PBE+U run on AuBiCr2O6 (R3, No. 146) finished: magnetic moment per atom = 0.4 Bohr magnetons per atom
optB88-vdW run on tetragonal bismuth oxybromide, +1.5% strain along the [100] axis, no transverse cell relaxation finished: lowest zone-center optical phonon frequency (negative if imaginary) = 46.46 1/cm
r2SCAN meta-GGA run on cubic Rb3Bi, uniaxial strain ε = +0.75% along [111] finished: lattice parameter a = 9.018 angstrom, density = 4.215 g/cc, mean distance to the closest neighbouring atom = 3.897 angstrom, minimum first-shell distance around Bi = 3.897 angstrom, first-shell Bi bond distance (max.) = 3.929 angstrom, ⟨ε⊥⟩ = -0.083 % [measured: unstrained Rb3Bi (BiF3 type, Fm-3m): a = 8.98 Å (high-temperature phase, above 503 K); unstrained Rb3Bi (cubic, Fm-3m): density = 4.27 g/cm³ (X-ray density)]
DFT (PBE) run on Fe3Co5 (Pmm2), +0.75% uniaxial strain along [001] finished: magnetic moment per atom = 2.1 Bohr magnetons per atom
DFT (PBEsol) run on Mg5Cd3Se8 (P222, No. 16) finished: reciprocal of the direction-averaged inverse hole effective mass = 0.372 mₑ
DFT (PBE) run on NiCu (Fdd2, No. 43) (remark: doubtful: it includes the strain energy of another functional's geometry) finished: total energy with respect to the P-6m2-ordered phase = 14.76 meV atom⁻¹
DFT (PBE) run on β-Ge3N4 (P63/m), -0.5% biaxial strain in the (0001) plane finished: strain energy Es = 0.975 meV atom⁻¹, average in-plane stress (tensile positive) = -1.976 GPa
HSE06 hybrid DFT run on In2ZrN2S2 (P-6m2, No. 187), under 8 GPa pressure finished: computed bandgap energy = 0.3 eV